Computed values

gallium phosphide (GaP) by r2SCANh → highest Γ-point phonon frequency including LO-TO splitting 403 cm⁻¹, wavenumber of the LO mode at the zone centre 403 cm⁻¹; vs measured: zone-centre LO phonon 403 cm⁻¹ (300 K, Raman)
matlockite-type bismuth oxychloride by revPBE (remark: it relaxed far from the starting structure) → highest Γ-point phonon frequency including LO-TO splitting 503 cm⁻¹
Mg3Al2Si3O12 in Ia-3d by revPBE+D3 → highest Γ-point phonon frequency including LO-TO splitting 1043 cm⁻¹
carobbiite (potassium fluoride) by HSE → highest Γ-point phonon frequency including LO-TO splitting 315 cm⁻¹, wavenumber of the LO mode at the zone centre 315 cm⁻¹; vs measured: zone-centre LO phonon 330 cm⁻¹
zirconium trisulfide (ZrS₃) in P2₁/m, monoclinic by r2SCAN+rVV10, harmonic → highest Γ-point phonon frequency including LO-TO splitting 538 cm⁻¹
URu2Si2 in I4/mmm by rVV10 (remark: the same as without the splitting, since it is a metal in rVV10) → highest Γ-point phonon frequency including LO-TO splitting 425 cm⁻¹
α-Li2IrO3 in C2/m by DFT-LDA (remark: the same as without the splitting, since it is a metal in LDA) → highest Γ-point phonon frequency including LO-TO splitting 636 cm⁻¹
thulium phosphate (TmPO₄) in I4₁/amd, tetragonal by r2SCAN, harmonic → highest Γ-point phonon frequency including LO-TO splitting 1195 cm⁻¹
cadmium telluride (CdTe) by B3LYP → highest Γ-point phonon frequency including LO-TO splitting 156 cm⁻¹, wavenumber of the LO mode at the zone centre 156 cm⁻¹; vs measured: zone-centre LO phonon 173 cm⁻¹ (zinc-blende, 80 K, Raman scattering)
orthorhombic YFeO3 in Pnma by r2SCAN+D3 (remark: with HSE06's ε∞) → highest Γ-point phonon frequency including LO-TO splitting 696 cm⁻¹
rhombohedral tetracesium lead hexabromide by r2SCAN+rVV10 → highest Γ-point phonon frequency including LO-TO splitting 131 cm⁻¹
β-potassium chromate by r2SCAN0 → highest Γ-point phonon frequency including LO-TO splitting 1039 cm⁻¹
Ta2AlC MAX phase in P63/mmc by r2SCANh (remark: the same as without the splitting, since it is a metal in r²SCANh) → highest Γ-point phonon frequency including LO-TO splitting 680 cm⁻¹
orthorhombic terbium manganite by revPBE → highest Γ-point phonon frequency including LO-TO splitting 643 cm⁻¹
NaCl-type ytterbium monosulfide by RPBE (remark: the same as without the splitting, since it is a metal in RPBE) → highest Γ-point phonon frequency including LO-TO splitting 195 cm⁻¹; vs measured: zone-centre LO phonon 276 cm⁻¹ (77 K, IR)
trigonal lithium hexafluorozirconate by DFT-LDA → highest Γ-point phonon frequency including LO-TO splitting 650 cm⁻¹
spinel zinc thiochromite in Fd3̄m, cubic by revPBE → highest Γ-point phonon frequency including LO-TO splitting 363 cm⁻¹
galena (PbS) in Fm-3m by PBE0 → highest Γ-point phonon frequency including LO-TO splitting 232 cm⁻¹, wavenumber of the LO mode at the zone centre 232 cm⁻¹; vs measured: zone-centre LO phonon 223 cm⁻¹ (cubic)
rutile-type ruthenium dioxide by revPBE+D3 (remark: the same as without the splitting, since it is a metal in revPBE+D3) → highest Γ-point phonon frequency including LO-TO splitting 700 cm⁻¹
elpasolite cesium sodium iron chloride by RPBE → highest Γ-point phonon frequency including LO-TO splitting 248 cm⁻¹
cesium silver bismuth bromide (Cs₂AgBiBr₆) in Fm3̄m, cubic by r2SCAN+D4 → highest Γ-point phonon frequency including LO-TO splitting 178 cm⁻¹
γ-CuBr in F-43m by revPBE → highest Γ-point phonon frequency including LO-TO splitting 134 cm⁻¹, wavenumber of the LO mode at the zone centre 134 cm⁻¹; vs measured: zone-centre LO phonon 169 cm⁻¹ (from spacing of broad-band emission structure, low temperature, luminescence phonon structure)
covellite copper(II) sulfide by AM05 (remark: the same as without the splitting, since it is a metal in AM05) → highest Γ-point phonon frequency including LO-TO splitting 452 cm⁻¹
gallium arsenide (GaAs) by HSE → highest Γ-point phonon frequency including LO-TO splitting 291 cm⁻¹, wavenumber of the LO mode at the zone centre 291 cm⁻¹; vs measured: zone-centre LO phonon 292 cm⁻¹ (300 K, Raman)